Computed values

According to ωB97X-D3(BJ), gaseous Ge(NH2)4⁺ (doublet, cation of: tetraaminogermane) has a zero-point energy of 2.783 eV.
According to ωB97X-D3(BJ), gaseous GaCl2I⁺ (doublet, cation of: dichloroiodogallium) has a zero-point energy of 0.089 eV.
According to ωB97X-D3(BJ), gaseous B(allyl)Cl2⁻ (doublet, anion of: (allyl)dichloroborane) has a zero-point energy of 2.027 eV.
According to ωB97X-D3(BJ), gaseous SiF3(acac)⁻ (doublet, anion of: (acetylacetonato)trifluorosilane) has a zero-point energy of 3.299 eV.
According to ωB97X-D3(BJ), gaseous InHEt2⁻ (doublet, anion of: diethylhydridoindium) has a zero-point energy of 3.606 eV.
At the ωB97X-D3(BJ) level, gaseous SnHMe3⁺ (doublet, cation of: hydridotrimethyltin) shows a zero-point energy of 3.070 eV.
At the ωB97X-D3(BJ) level, gaseous V(OH)2⁻ (triplet, anion of: dihydroxovanadium) (remark: a ground state's spin is unsure) shows a zero-point energy of 0.644 eV and a highest harmonic wavenumber of 4052 cm-1.
According to ωB97X-D3(BJ), gaseous Ru(NH2)3⁻ (singlet, anion of: triamidoruthenium) has a zero-point energy of 2.049 eV.
At the ωB97X-D3(BJ) level, gaseous C2F⁺ (triplet, cation of: fluoroethynyl radical) shows a zero-point energy of 0.193 eV.
According to ωB97X-D3(BJ), gaseous IF5⁺ (doublet, cation of: iodine pentafluoride) has a zero-point energy of 0.326 eV, a lowest harmonic wavenumber of 139 cm-1 and a highest harmonic wavenumber of 791 cm-1.
At the ωB97X-D3(BJ) level, gaseous SnBrI2 (name: bromodiiodotin) shows a zero-point energy of 0.055 eV.
According to ωB97X-D3(BJ), gaseous GeCl3Br (name: bromotrichlorogermane) has a zero-point energy of 0.150 eV, a lowest harmonic wavenumber of 111 cm-1 and a highest harmonic wavenumber of 476 cm-1.
According to ωB97X-D3(BJ), gaseous GaMe(OMe)2⁻ (doublet, anion of: dimethoxo(methyl)gallium) has a zero-point energy of 3.179 eV.
At the ωB97X-D3(BJ) level, gaseous InS⁺ (triplet, cation of: indium monosulfide) shows a zero-point energy of 0.009 eV and a harmonic wavenumber of 142 cm-1.
According to ωB97X-D3(BJ), gaseous CBrI⁻ (doublet, anion of: bromoiodomethylene) has a zero-point energy of 0.065 eV.
According to ωB97X-D3(BJ), gaseous MoCl2(OMe)⁻ (quintet, anion of: dichloro(methoxo)molybdenum) has a zero-point energy of 1.165 eV, a lowest harmonic wavenumber of 53 cm-1 and a highest harmonic wavenumber of 3025 cm-1.